First-principles data

- Cu2FeGaO4 in P-3m1, No. 164: r2SCAN+U Cu 3d electron count per atom (filled states) 9.6, centroid of the occupied Cu 3d PDOS (E_VBM = 0) -1.55 eV, Fe 3d electron count per atom (filled states) 5.7, centroid of the occupied Fe 3d PDOS (E_VBM = 0) -6.86 eV, Ga 4s electron count per atom (filled states) 0.5, centroid of the occupied Ga 4s PDOS (E_VBM = 0) -7.62 eV
- Rb2Pb2PaS6 in C2/m, No. 12: r2SCAN+rVV10 interband ε_2 at 3 eV 4.1, interband ε_2 at 5 eV 11
- SrLa2Rh9 in R-3m: r2SCAN D(E_F) 1.00 per eV per atom
- NbCoB4 in P6/mmm, No. 191: r2SCAN nearest-neighbour B–B distance 1.77 Å, minimum cobalt–boron bond distance d_min 2.22 Å, minimum niobium–boron bond distance d_min 2.42 Å
- TaMnGe in Pnma, No. 62: r2SCAN net magnetization 0.72 μB/atom
- ordered Hg0.75Cd0.25Te in Pmn2_1, No. 31: HSE06 calculated energy band gap 0.38 eV
- CsLi2TeCl in I4mm, No. 107: r2SCAN+rVV10 magnitude of C_Q(Li) 0.141 MHz, highest nuclear quadrupole resonance frequency of lithium 0.070 MHz, electric field gradient (EFG) V_zz at tellurium nuclei 5.95 ×10²¹ V/m², η_Q(Te) 0.00, electric field gradient (EFG) V_zz at chlorine nuclei -3.24 ×10²¹ V/m², η_Q(Cl) 0.00
- KLiTcCl6 in P-31c: r2SCAN+rVV10 shear modulus 8.2 GPa, Young's modulus 21.4 GPa, Poisson's coefficient ν 0.30, mass density 2.51 g/cm3, bulk modulus (K) 17.2 GPa, elastic anisotropy index Aᵁ 2.0